Computed values

## Mo deposition on an Mo(110) substrate by thermal ALD with sequential exposures to MoBr₄ and then Al(CH₃)₃, doses: 10 Pa for 2 s then 100 Pa for 10 s, with 5 s purges
a mean-field microkinetic model on rev-vdW-DF2 (worse than guessing on published processes) results
remark: this model missed its lab check; saturation is unsure, as dense layers rebuild the surface; no growth of Mo, with solid C favoured; that may be false, as this functional puts deposition too far uphill
net Mo growth per cycle (100 °C): 0.00 atoms/nm²
net Mo growth per cycle (200 °C): 0.00 atoms/nm²
net Mo growth per cycle (300 °C): 0.00 atoms/nm²
net Mo growth per cycle (400 °C): 0.00 atoms/nm²